formula, space group, system, theory, remark, ΔE_sub [eV]
In3Ga3AlP7, R3m, "Cd substituting for In (site 3 of 3), 1 in 9", DFT-PBEsol, doubtful: it relaxed to a cell whose proportions differ from the given one's by over 8%, 0.90
ordered Si0.5Ge0.5, #115, "Sn(Ge) (next to 2 Ge and 2 Si), on 1 of 32 sublattice sites", DFT-PBEsol, -, 0.41
C1 Hf1 Te1 Zr1, #186, "I(Te), on 1 of 8 sublattice sites", BEEF-vdW, doubtful: it includes the strain energy of another functional's geometry, 0.88
Mg1 N1 Sc3, #1, "O(N) (site 2 of 2), on 1 of 6 sublattice sites", MACE-MPA-0 (machine-learned potential), -, -2.28
V7Al, R-3m, "Ga substituting for Al, 1 in 4", r2SCAN+SOC, -, -0.09
rhombohedral Bi2Te3, #166, "I(Te) (3-fold site), on 1 of 21 sublattice sites", rev-vdW-DF2, doubtful, -0.26
Ga2Al3, R-3m, "Pb substituting for Al (next to 6 Al and 6 Ga), 1 in 21", DFT (LDA), doubtful: it includes the strain energy of another functional's geometry, 0.87
1T-TiS2, #164, "Se(S), on 1 of 18 sublattice sites", mBEEF, doubtful: it includes the strain energy of another functional's geometry, 0.39